{"formula": "AlB2-type chromium diboride", "case": "phosphorus substituting for boron (PB), doped with 25% phosphorus", "xc": "hybrid DFT (HSE06)", "density of states within about 0.4 eV of the Fermi level [states/eV per atom]": 0.147, "spin polarisation near the Fermi level [%]": -25.95, "net spin moment of the cell [μB]": 5.954, "largest spin moment on one atom [μB]": 3.047}